Compound, Symmetry, System, Theory, Remark, Result, experiment
Al1 Pt1, #123, -, DFT (PBEsol), -, D(E) averaged from about 0.2 eV below to about 0.2 eV above EF 0.348 states/eV per atom; mean magnitude of the group velocity on the Fermi surface 8.769 10⁵ m/s, -
Nb2CN, P4/mmm, "(110) surface, 4.4 Å film", DFT (PBEsol), -, surface energy per unit area 1.6 J/m^2, -
orthorhombic InS, -, "(001) facet, 7.9 Å thick film", DFT (LDA), -, ionization potential 5.7 eV, -
Cd3 Se2 Te1, #36, "(110) facet, 13.0 Å thick film", DFT (r2SCAN), -, CBM depth below vacuum 4.2 eV, -
Al2 Ga1 P4 Sc1, #123, "(110) facet, 7.7 Å thick film", DFT (r2SCAN), -, mean nearest-neighbor separation 2.480 Å; slab thickness between the outermost nuclei 5.465 Å; separation of the closest pair of atoms 2.408 Å, -
Al3 As2 In1 Sb2, #35, -, DFT (PBE), -, formation energy -0.3 eV/atom, -
Pb7S5Te2, P-1, "Cu substituting for Pb (next to 5 S and 1 Te), 1 in 14", DFT (PBE), doubtful: it includes the strain energy of another functional's geometry, energy of substitution 1.6 eV, -
C3 Ge1 Si3 Sn1, #156, "(11-20) facet, 8.3 Å thick film", DFT (LDA), doubtful: the gap is so narrow that the bands may be crossed or inverted, computed direct band gap 0.146 eV, -
B-phase VO2, -, "(100) facet, 5.7 Å thick film", DFT (PBE), -, work function 5.1 eV, VO2 (P21/c): work function 4.81 eV
Al2 Ga3 Sb5, #8, "neutral Sb-site vacancy (site 3 of 5), 30 atoms per supercell, pure elements as reference", DFT (PBE), -, ΔEf 2.7 eV, -
Cr1 P1, #194, -, DFT (PBEsol), doubtful: it includes the strain energy of another functional's geometry, formation energy -0.6 eV/atom, Cr1 P1 (Pnma): formation enthalpy -106.7 kJ/mol (298 K)
CoNiB2, Amm2, -, PET-OMat-S (machine-learned potential), -, B0 276 GPa, -